scalar-relativistic CCSD(T) gives an isolated system of one neutral neon atom and one neutral lead atom (lowest-energy state found, zero impact parameter, as a function of c.m. collision energy) (remark: not checked against measurements) a minimum interatomic separation R_min in a collision at 300 eV of 0.770 Å, a minimum interatomic separation R_min in a collision at 1000 eV of 0.540 Å and a minimum interatomic separation R_min in a collision at 3000 eV of 0.3689 Å.

scalar-relativistic PBE0 gives an isolated system of one neutral rubidium atom and one neutral lead atom (lowest-energy state found, zero impact parameter, as a function of c.m. collision energy) (remark: not checked against measurements; lacks spin-orbit coupling, which matters here) a minimum interatomic separation R_min in a collision at 1 eV of 2.461 Å, a minimum interatomic separation R_min in a collision at 3 eV of 2.248 Å, a minimum interatomic separation R_min in a collision at 10 eV of 1.910 Å, a minimum interatomic separation R_min in a collision at 30 eV of 1.591 Å and a minimum interatomic separation R_min in a collision at 100 eV of 1.255 Å.

scalar-relativistic ωB97M-V predicts that an isolated pair of neutral Sc and Au atoms (lowest electronic state found, head-on collision, by centre-of-mass energy) (remark: not checked against measurements) has a minimum interatomic separation R_min in a collision at 1000 eV of 0.637 Å and a minimum interatomic separation R_min in a collision at 3000 eV of 0.4523 Å.

scalar-relativistic r2SCAN predicts that an isolated system of one neutral scandium atom and one neutral titanium atom (lowest-energy state found, zero impact parameter, as a function of c.m. collision energy) (remark: not checked against measurements) has a minimum interatomic separation R_min in a collision at 1000 eV of 0.4857 Å and a minimum interatomic separation R_min in a collision at 3000 eV of 0.3246 Å.

scalar-relativistic CCSD(T) predicts that an isolated system of one neutral cobalt atom and one neutral tin atom (lowest-energy state found, zero impact parameter, as a function of c.m. collision energy) (remark: not checked against measurements; less sure, as one determinant describes the pair poorly) has a minimum interatomic separation R_min in a collision at 1 eV of 1.892 Å, a minimum interatomic separation R_min in a collision at 3 eV of 1.788 Å and a minimum interatomic separation R_min in a collision at 100 eV of 1.101 Å.

scalar-relativistic r2SCAN predicts that an isolated system of one neutral germanium atom and one neutral silver atom (lowest-energy state found, zero impact parameter, as a function of c.m. collision energy) (remark: not checked against measurements) has a minimum interatomic separation R_min in a collision at 1 eV of 1.858 Å, a minimum interatomic separation R_min in a collision at 3 eV of 1.758 Å, a minimum interatomic separation R_min in a collision at 10 eV of 1.576 Å, a minimum interatomic separation R_min in a collision at 30 eV of 1.359 Å, a minimum interatomic separation R_min in a collision at 100 eV of 1.109 Å and a minimum interatomic separation R_min in a collision at 300 eV of 0.877 Å.

scalar-relativistic CCSD(T) predicts that an isolated system of one neutral sulfur atom and one neutral copper atom (lowest-energy state found, zero impact parameter, as a function of c.m. collision energy) (remark: not checked against measurements) has a minimum interatomic separation R_min in a collision at 1000 eV of 0.4805 Å.

scalar-relativistic ωB97M-V predicts that an isolated system of one neutral silver atom and one neutral tantalum atom (lowest-energy state found, zero impact parameter, as a function of c.m. collision energy) (remark: not checked against measurements) has a minimum interatomic separation R_min in a collision at 300 eV of 0.958 Å, a minimum interatomic separation R_min in a collision at 1000 eV of 0.726 Å and a minimum interatomic separation R_min in a collision at 3000 eV of 0.535 Å.

scalar-relativistic Hartree-Fock predicts that an isolated pair of neutral Ar and Hg atoms (lowest electronic state found, head-on collision, by centre-of-mass energy) (remark: not checked against measurements) has a minimum interatomic separation R_min in a collision at 1 eV of 2.607 Å, a minimum interatomic separation R_min in a collision at 3 eV of 2.198 Å, a minimum interatomic separation R_min in a collision at 10 eV of 1.788 Å, a minimum interatomic separation R_min in a collision at 30 eV of 1.456 Å, a minimum interatomic separation R_min in a collision at 100 eV of 1.126 Å and a minimum interatomic separation R_min in a collision at 300 eV of 0.866 Å.

scalar-relativistic LDA predicts that an isolated system of one neutral argon atom and one neutral tin atom (lowest-energy state found, zero impact parameter, as a function of c.m. collision energy) (remark: not checked against measurements) has a minimum interatomic separation R_min in a collision at 1000 eV of 0.590 Å and a minimum interatomic separation R_min in a collision at 3000 eV of 0.3985 Å.

scalar-relativistic ωB97M-V predicts that an isolated system of one neutral cadmium atom and one neutral lanthanum atom (lowest-energy state found, zero impact parameter, as a function of c.m. collision energy) (remark: not checked against measurements) has a minimum interatomic separation R_min in a collision at 1000 eV of 0.732 Å and a minimum interatomic separation R_min in a collision at 3000 eV of 0.529 Å.

scalar-relativistic MP2 predicts that an isolated system of one neutral iron atom and one neutral lanthanum atom (lowest-energy state found, zero impact parameter, as a function of c.m. collision energy) (remark: not checked against measurements) has a minimum interatomic separation R_min in a collision at 100 eV of 1.053 Å, a minimum interatomic separation R_min in a collision at 300 eV of 0.850 Å and a minimum interatomic separation R_min in a collision at 1000 eV of 0.624 Å.

scalar-relativistic Hartree-Fock gives an isolated system of one neutral neon atom and one neutral antimony atom (lowest-energy state found, zero impact parameter, as a function of c.m. collision energy) (remark: not checked against measurements) a minimum interatomic separation R_min in a collision at 1 eV of 2.401 Å, a minimum interatomic separation R_min in a collision at 3 eV of 1.989 Å, a minimum interatomic separation R_min in a collision at 10 eV of 1.533 Å, a minimum interatomic separation R_min in a collision at 30 eV of 1.248 Å, a minimum interatomic separation R_min in a collision at 100 eV of 0.982 Å and a minimum interatomic separation R_min in a collision at 300 eV of 0.735 Å.

scalar-relativistic LDA gives an isolated system of one neutral neon atom and one neutral palladium atom (lowest-energy state found, zero impact parameter, as a function of c.m. collision energy) (remark: not checked against measurements) a minimum interatomic separation R_min in a collision at 1 eV of 1.825 Å, a minimum interatomic separation R_min in a collision at 3 eV of 1.630 Å, a minimum interatomic separation R_min in a collision at 10 eV of 1.400 Å, a minimum interatomic separation R_min in a collision at 30 eV of 1.178 Å, a minimum interatomic separation R_min in a collision at 100 eV of 0.923 Å and a minimum interatomic separation R_min in a collision at 300 eV of 0.694 Å.

scalar-relativistic ωB97M-V gives an isolated system of one neutral sodium atom and one neutral rubidium atom (lowest-energy state found, zero impact parameter, as a function of c.m. collision energy) (remark: not checked against measurements) a minimum interatomic separation R_min in a collision at 1 eV of 2.253 Å, a minimum interatomic separation R_min in a collision at 3 eV of 1.947 Å, a minimum interatomic separation R_min in a collision at 10 eV of 1.598 Å, a minimum interatomic separation R_min in a collision at 30 eV of 1.286 Å, a minimum interatomic separation R_min in a collision at 100 eV of 0.942 Å and a minimum interatomic separation R_min in a collision at 300 eV of 0.698 Å.

scalar-relativistic CCSD(T) predicts that an isolated system of one neutral neon atom and one neutral scandium atom (lowest-energy state found, zero impact parameter, as a function of c.m. collision energy) (remark: not checked against measurements) has a minimum interatomic separation R_min in a collision at 1 eV of 1.955 Å, a minimum interatomic separation R_min in a collision at 3 eV of 1.658 Å, a minimum interatomic separation R_min in a collision at 10 eV of 1.381 Å, a minimum interatomic separation R_min in a collision at 30 eV of 1.122 Å, a minimum interatomic separation R_min in a collision at 100 eV of 0.813 Å and a minimum interatomic separation R_min in a collision at 300 eV of 0.591 Å.

scalar-relativistic PBE0 predicts that an isolated system of one neutral fluorine atom and one neutral scandium atom (lowest-energy state found, zero impact parameter, as a function of c.m. collision energy) (remark: not checked against measurements) has a minimum interatomic separation R_min in a collision at 1 eV of 1.309 Å, a minimum interatomic separation R_min in a collision at 3 eV of 1.266 Å, a minimum interatomic separation R_min in a collision at 10 eV of 1.160 Å, a minimum interatomic separation R_min in a collision at 30 eV of 0.987 Å, a minimum interatomic separation R_min in a collision at 100 eV of 0.759 Å and a minimum interatomic separation R_min in a collision at 300 eV of 0.572 Å.

scalar-relativistic LDA gives an isolated system of one neutral beryllium atom and one neutral sodium atom (lowest-energy state found, zero impact parameter, as a function of c.m. collision energy) (remark: not checked against measurements) a minimum interatomic separation R_min in a collision at 1 eV of 1.919 Å, a minimum interatomic separation R_min in a collision at 3 eV of 1.595 Å, a minimum interatomic separation R_min in a collision at 10 eV of 1.126 Å, a minimum interatomic separation R_min in a collision at 30 eV of 0.822 Å, a minimum interatomic separation R_min in a collision at 100 eV of 0.581 Å and a minimum interatomic separation R_min in a collision at 300 eV of 0.3864 Å.

scalar-relativistic LDA gives an isolated system of one neutral indium atom and one neutral tellurium atom (lowest-energy state found, zero impact parameter, as a function of c.m. collision energy) (remark: not checked against measurements) a minimum interatomic separation R_min in a collision at 1 eV of 1.966 Å, a minimum interatomic separation R_min in a collision at 3 eV of 1.890 Å, a minimum interatomic separation R_min in a collision at 10 eV of 1.727 Å, a minimum interatomic separation R_min in a collision at 30 eV of 1.507 Å, a minimum interatomic separation R_min in a collision at 100 eV of 1.234 Å and a minimum interatomic separation R_min in a collision at 300 eV of 0.992 Å.

scalar-relativistic Hartree-Fock gives an isolated system of one neutral fluorine atom and one neutral bismuth atom (lowest-energy state found, zero impact parameter, as a function of c.m. collision energy) (remark: not checked against measurements) a minimum interatomic separation R_min in a collision at 300 eV of 0.753 Å, a minimum interatomic separation R_min in a collision at 1000 eV of 0.528 Å and a minimum interatomic separation R_min in a collision at 3000 eV of 0.3577 Å.

scalar-relativistic ωB97M-V predicts that an isolated pair of neutral In and Ba atoms (lowest electronic state found, head-on collision, by centre-of-mass energy) (remark: not checked against measurements) has a minimum interatomic separation R_min in a collision at 1000 eV of 0.739 Å and a minimum interatomic separation R_min in a collision at 3000 eV of 0.532 Å.

scalar-relativistic ωB97M-V gives an isolated system of one neutral selenium atom and one neutral yttrium atom (lowest-energy state found, zero impact parameter, as a function of c.m. collision energy) (remark: not checked against measurements) a minimum interatomic separation R_min in a collision at 1000 eV of 0.622 Å and a minimum interatomic separation R_min in a collision at 3000 eV of 0.441 Å.

scalar-relativistic CCSD(T) predicts that an isolated system of one neutral nickel atom and one neutral hafnium atom (lowest-energy state found, zero impact parameter, as a function of c.m. collision energy) (remark: not checked against measurements; lacks spin-orbit coupling, which matters here) has a minimum interatomic separation R_min in a collision at 1 eV of 1.672 Å, a minimum interatomic separation R_min in a collision at 30 eV of 1.270 Å and a minimum interatomic separation R_min in a collision at 100 eV of 1.047 Å.

scalar-relativistic r2SCAN predicts that an isolated system of one neutral oxygen atom and one neutral osmium atom (lowest-energy state found, zero impact parameter, as a function of c.m. collision energy) (remark: not checked against measurements; lacks spin-orbit coupling, which matters here) has a minimum interatomic separation R_min in a collision at 1 eV of 1.298 Å, a minimum interatomic separation R_min in a collision at 3 eV of 1.264 Å, a minimum interatomic separation R_min in a collision at 10 eV of 1.182 Å, a minimum interatomic separation R_min in a collision at 30 eV of 1.052 Å and a minimum interatomic separation R_min in a collision at 100 eV of 0.863 Å.